Simulation summary

1. CaPbAl2O5 [Cm]: r²SCAN effective mass of electrons 0.45 m0
2. LiFeBr2I2 [C2]: HISS (remark: doubtful) effective mass of electrons 4.41 m0
3. NaNbWO6 [P-421m, No. 113], (001) in-plane biaxial strain of +0.5%: GLLB-SC (remark: doubtful) effective mass of electrons 2.40 m0
4. wurtzite BeO [P63mc], -3.6% uniaxial strain along [1-100], other dimensions held: HSE06 effective mass of electrons 0.60 m0